{"compound": "dissociation step *RuCl2(CO)3 → *RuCl2(CO)2 + *CO on Al/Ru(0001) with 13.8 Al atoms per nm² already on the surface", "system": "1.02 nm² cell", "method": "harmonic transition-state theory on rev-vdW-DF2", "remark": "this method missed its lab check on clean surfaces' barriers; the surface itself rearranges; only an estimate, as no saddle converged; may be too fast, as any rise to the separated fragments isn't counted", "log₁₀ of the surface reaction probability per collision from the gas phase at 300 °C": 0.0}
{"compound": "the reaction Ir(acac)(CO)2* → Ir(CH3C(O)CC(CH3)O)(CO)2* + H* on Ir(111) precovered with 11.2 Al per nm²", "system": "1.61 nm² cell, acac: acetylacetonate", "method": "harmonic transition-state theory on optB88-vdW//rev-vdW-DF2", "remark": "the same calculation in rev-vdW-DF2 missed its lab check on clean surfaces' barriers; the barrier may be far too high, as the path may not begin at the reactant's lowest pose; the surface itself rearranges; the search may have missed a lower arrangement of the layer; the barrier may be too low, as DFT didn't follow the whole path; may be too fast, as any rise to the separated fragments isn't counted", "log₁₀ of the surface reaction probability per collision from the gas phase at 300 °C": 0.0}
{"compound": "the reaction HCOOH* → COOH* + H* on Mo(321) precovered with 1.2 C6H6 per nm²", "system": "1.67 nm² cell", "method": "harmonic transition-state theory on r2SCAN+rVV10//rev-vdW-DF2", "remark": "the same calculation in rev-vdW-DF2 missed its lab check on clean surfaces' barriers; any barrier to entering the layer is left out", "base-10 logarithm of the reaction probability per incident gas molecule at 300 °C, if not blocked by the layer": 0.0}